Calculated properties

Hf5Co4Cu (P4/mmm, No. 123) by r2SCAN meta-GGA -> bulk modulus B 147 GPa
NaAgV2O4F4 (P2/c, No. 13) by r2SCAN meta-GGA -> bulk modulus B 61 GPa
La2Cu7Ga3 (P2/m, No. 10) by r2SCAN meta-GGA -> bulk modulus B 104 GPa
ZrRhIrGa (I-4m2) by r2SCAN meta-GGA -> bulk modulus B 212 GPa
Ti5Co4Pt (P4/mmm, No. 123) by r2SCAN meta-GGA -> bulk modulus B 167 GPa
La3Zn2Al9 (Immm) by r2SCAN meta-GGA -> bulk modulus B 74 GPa
V3C2 (Cmcm) by r2SCAN meta-GGA -> bulk modulus B 288 GPa
ordered In0.5Ga0.5S (I4/mcm, No. 140) by r2SCAN meta-GGA -> bulk modulus B 39 GPa
ordered Ba0.5Sr0.5Sb (P-62m, No. 189) by r²SCAN+rVV10 -> bulk modulus B 34 GPa
Ca8Bi5Te (I-4, No. 82) by r²SCAN+rVV10 -> bulk modulus B 39 GPa
Ca2MgAs2 (Cmc2_1, No. 36) by r²SCAN+rVV10 -> bulk modulus B 48 GPa
BaAuGa2Sn (I4mm, No. 107) by r2SCAN meta-GGA -> bulk modulus B 58 GPa
MgPt5Si (P4/mmm, No. 123) by r2SCAN meta-GGA -> bulk modulus B 211 GPa
Ta4Nb4Ru (I4/mmm, No. 139) by r2SCAN meta-GGA -> bulk modulus B 204 GPa
LaCoIn2Bi (P4/mmm, No. 123) by r²SCAN+rVV10 -> bulk modulus B 70 GPa
Hf2CoP (P2_1/m, No. 11) by r2SCAN meta-GGA -> bulk modulus B 174 GPa
CaVF5 (C2/c) by r²SCAN+U -> bulk modulus B 81 GPa
Sr2AgGa (Amm2, No. 38) by r2SCAN meta-GGA -> bulk modulus B 30 GPa
Y3FeGa3Ge2 (P-62m, No. 189) by r2SCAN meta-GGA -> bulk modulus B 86 GPa
Ag2SnF8 (C2/m, No. 12) by r2SCAN meta-GGA -> bulk modulus B 46 GPa
Zr3NiPt2ZnAl2 (Amm2, No. 38) by r2SCAN meta-GGA -> bulk modulus B 159 GPa
Li2O (Pnma) by r2SCAN meta-GGA -> bulk modulus B 80 GPa [measured: bulk modulus 188 GPa (anti-cottunite)]
Sc6N5 (C2/m, No. 12) by r2SCAN meta-GGA -> bulk modulus B 175 GPa
ScZr3Al8 (R3m) by r2SCAN meta-GGA -> bulk modulus B 115 GPa